Calculated properties

buckled-dimer p(2×2) phase of the clean Si0.5Ge0.5 (100) face, AsH3 adsorbed, in-plane cell area 1.22 nm², pressure of the gas 10 Pa / transition-state theory on HSE06-D3(BJ)//r²SCAN+rVV10 (remark: not checked against measurements; one random arrangement of the alloy) / log10 of the equilibrium fractional coverage by the intact molecule, ignoring reactions (250 °C) -1.2
gaseous BiOCl, name: chlorooxobismuth / ωB97M-V//ωB97X-D3(BJ) / Bi 6p share of the extra electron's orbital in the relaxed anion 71 % / O 2p share of the extra electron's orbital in the relaxed anion 22 % / root-mean-square radius of the extra electron's orbital in the relaxed anion 2.0 Å
Cl substituting for Al at the Σ5 (310)[001] symmetric tilt grain boundary in CsCl-type RhAl, one solute atom per 0.84 nm² / DFT (PBEsol) (remark: not checked against measurements) / Rice-Wang change in the work of separation per solute atom (negative if embrittling) (solute at its most stable site on either fracture surface) -3.20 eV
Mn–Te pair (neutral atoms, isolated), lowest state found, E(AB) − E(A) − E(B) / scalar-relativistic PBE0 (remark: not checked against measurements) / interaction energy (0.3 Å apart) 8208.4 eV / interaction energy (0.35 Å apart) 5545.8 eV / interaction energy (0.4 Å apart) 3889.6 eV / interaction energy (0.45 Å apart) 2813.7 eV / interaction energy (0.5 Å apart) 2045.1 eV / interaction energy (0.6 Å apart) 1098.4 eV
silanol-terminated α-quartz SiO2(0001) slab (geminal SiOH: 9.7 nm⁻²), Cl atom (bonded to Mo; one of 4 alike) of intact adsorbed MoOCl4, adsorbate coverage of 0.70 per nm² / PBEsol ΔSCF on r²SCAN+rVV10 geometries (remark: not checked against measurements) / core-level Cl 2p3/2 binding-energy shift (relative to Cl bonded to Mo in gaseous MoOCl4) -0.92 eV
thermal atomic layer deposition of Ru on Ru(0001) from RuF5 and Zn(C2H5)2, with RuF5 dosed first, doses: 10 Pa for 2 s then 100 Pa for 10 s, with 5 s purges / a mean-field microkinetic model on optB88-vdW//rev-vdW-DF2 (worse than guessing on published processes) (remark: this model missed its lab check; no growth of Ru, with solid C favoured; that may be false, as this functional puts deposition too far uphill; a gap in growth may be false, as a full layer can jam in the model) / net Ru growth per cycle (400 °C) 0.00 atoms/nm²
arsenic-doped 2H-WS2 (P63/mmc) at a doping level of 3.7×10²⁰ atoms/cm³ (1% S-site substitution), layered bulk crystal, periodic neutral dopants, pristine r2SCAN+rVV10 cell, no SOC / TASK on r²SCAN+rVV10 geometries (remark: not checked against measurements) / Fermi level below the valence band edge (undoped host with as many holes in jellium) 0.279 eV
clean NiSi(010) surface (indexed in Pnma with b as the shortest axis), Si atom (in FSi; bonded to F, and to Ni and 2 Si of the surface) of reacted SiF2 (split into FSi (on Ni and Si) and F (on Si)), adsorbate coverage of 0.89 per nm² / r²SCAN ΔSCF on r²SCAN+rVV10 geometries (remark: its lab check passed, but had no case like this; the thin slab distorts; the surface is metastable, as it has a lower form; other products may be lower) / core-level Si 2p3/2 binding energy (from the Fermi level, calibrated to one measured line) 99.96 eV / core-level Si 2p3/2 binding-energy shift (relative to the substrate's own line) 0.40 eV / initial-state part of the Si 2p3/2 shift (relative to the substrate's own line) 0.25 eV / final-state (screening) part of the Si 2p3/2 shift (relative to the substrate's own line) 0.15 eV
fifth intermediate in the aqueous cleavage of the Si-N bond of Si(NH2)3-N(SiH3)2 (a cluster model of silicon nitride) by HF with HCl, 3 further explicit waters, etchant at 1 mol/L, its parts already together, associative path; at this point: adduct / ωB97M-V/SMD//B3LYP-D4 / Si-N Wiberg bond order (bond to the leaving group) 0.41 / intrinsic atomic orbital charge on the central Si 1.75 e / intrinsic atomic orbital charge on the leaving N -1.09 e
cyclo-CH2CH2CH2CHCH adsorbed on the Al/Ir-terminated IrAl(110) surface / rev-vdW-DF2 / shortest bond from adsorbate C to surface Ir 2.23 Å / longest C-C bond length within the adsorbate 1.53 Å
tetragonal (P42/nmc) ZrO2 with Ge on 6.25% of the cation sites, with the dopants filling adjacent cation planes in turn, normal to the polar phase's b axis, stress-free, Zr30Ge2O64 cell / DFT (r2SCAN) (remark: not checked against measurements) / calculated band gap (counting any defect levels) 4.65 eV
Si–Hf pair (neutral atoms, isolated), lowest state found, E(AB) − E(A) − E(B) / scalar-relativistic PBE0 (remark: not checked against measurements; lacks spin-orbit coupling, which matters here) / interaction energy (0.9 Å apart) 183.5 eV / interaction energy (1 Å apart) 117.5 eV / interaction energy (1.1 Å apart) 75.16 eV / interaction energy (1.2 Å apart) 47.91 eV / interaction energy (1.3 Å apart) 30.65 eV / interaction energy (1.4 Å apart) 19.43 eV
the reactant complex of the gas-phase ligand exchange Ga(C2H5)3 + AlCl3 → Ga(C2H5)2Cl + Al(C2H5)Cl2, singlet / ωB97X-D3(BJ) / Ga-C distance (bond that the reaction breaks) 2.00 Å / Ga-C Mayer bond order (bond that the reaction breaks) 0.91 / Al-Cl distance (bond that the reaction breaks) 2.13 Å / Al-Cl Mayer bond order (bond that the reaction breaks) 1.05 / Ga-Cl distance (bond that the reaction forms) 2.69 Å / Ga-Cl Mayer bond order (bond that the reaction forms) 0.21
β-Si3N4 [P63/m] / DFT (r2SCAN) / top of the phonon bands (168-site supercell, without LO-TO splitting) 1121 cm-1
H-terminated Si(100)-(2×1) (one H per dimer atom), band of the umbrella of CH3 bonded to O (mixed with the antisymmetric deformation of CH3 bonded to O; 3 modes per cell) at the reacting site after the step Si-H* + Si(nPr)(OMe)3 → Si-Si(nPr)(OMe)2* + MeOH, simulation cell of 1.2 nm² / rev-vdW-DF2 (remark: not checked against measurements; the product may have lower forms) / infrared intensity (per cell, field normal to the surface) 1.2 km/mol
wurtzite-type Al0.67Sc0.33N with boron substituted on 2.08% of the cation sites, fully relaxed, one Al31Sc16BN48 SQS, uniform switching through the layered hexagonal (P6_3/mmc) structure / DFT-LDA (remark: the same calculation in r2SCAN+rVV10 missed its lab check; real films switch at far lower fields) / intrinsic coercive field from the path's steepest slope (forward) 11.0 MV/cm / intrinsic coercive field from the path's steepest slope (backward) 10.1 MV/cm
gaseous RhMe3, name: trimethylrhodium / ωB97M-V//ωB97X-D3(BJ) / Rh 4d share of the extra electron's orbital in the relaxed anion 58 % / C 2p share of the extra electron's orbital in the relaxed anion 31 % / C 2s share of the extra electron's orbital in the relaxed anion 4 % / root-mean-square radius of the extra electron's orbital in the relaxed anion 1.7 Å
Cu self-adatom on Cu(111) with 25 at.% Bi in the outermost layer / DFT (PBEsol) (remark: the same calculation in r2SCAN+rVV10 missed its lab check on metal adatoms; the added element's arrangement is assumed) / adsorption energy from the free atom (negative if bound) -2.942 eV
amorphous multicomponent oxide with In, Ga and Zn cations in a mole ratio of 1:2:1, O atom (neighbours Ga at 1.85 Å (which has 3 O), Ga at 1.91 Å (4 O), Ga at 2.04 Å (5 O); 2.05 Å from the defect) at an O vacancy holding one H (charge 0; as H on metal; the missing O was bonded to 2 Ga and 1 Zn; nearest metals Ga at 1.6 Å, Zn at 2.1 Å, Ga at 2.3 Å, Ga at 3.1 Å and Zn at 3.1 Å) / LAK on r²SCAN geometries (remark: not checked against measurements; a learned potential made the glass; this form is never the stable one in HSE06) / isotropic ¹⁷O hyperfine coupling -37.1 MHz / principal ¹⁷O hyperfine value (smallest in size) -28.4 MHz / principal ¹⁷O hyperfine value (middle in size) -28.6 MHz / principal ¹⁷O hyperfine value (largest in size) -54.2 MHz
[Cd(H2PO4)(H2O)5]+ in aqueous media, octahedral, singlet, ligand bound by 1 phosphoryl O, protonated at phosphoryl O ×2; ligand, in any protonation state: phosphate / B3LYP-D4/C-PCM with no outer waters / bond length from Cd to the ligand's phosphoryl O 2.276 Å / shortest bond length from Cd to water 2.335 Å / longest bond length from Cd to water 2.367 Å
fluorinated (010)-oriented beta-phase Ga2O3, fluorine areal density 11.6×10¹⁴ cm⁻², reaction Ga* + 3 F* + 2 H2(g) → Ga vacancy + GaH2F(g) + 2 HF(g) at a top Ga atom (originally bonded to 3 F and 2 O), cell area 1.37 nm² / HSE06-D3(BJ)//r²SCAN+rVV10 (remark: r2SCAN+rVV10 missed its lab check on which materials etch; the surface is metastable, as it has a lower form) / overall reaction energy per atom removed 5.12 eV
NaCl-type Al0.67Sc0.33N with zinc substituting for 12.5% of the cations and charge-balancing vacancies at 4.17% of the nitrogen positions, zero external stress, random alloy modelled by one Al26Sc16Zn6N46 SQS / DFT (PBEsol) (remark: not checked against measurements) / lattice constant a 4.249 Å
SnCl4 on clean W(110), coverage 0.88 per nm², reacted: split into Sn (on W) and 4 × Cl (on W), 4 Sn-Cl bonds opened / vdW-DF2 (remark: the same calculation in r2SCAN+rVV10 missed its lab check) / reactive adsorption energy from the gas (negative if exothermic) -6.03 eV
Al3Sc [Pm-3m, cubic], S_Al defect / RPBE + defect scattering theory (remark: not checked against measurements) / residual resistivity in the dilute limit 19.5 μΩ cm per at.%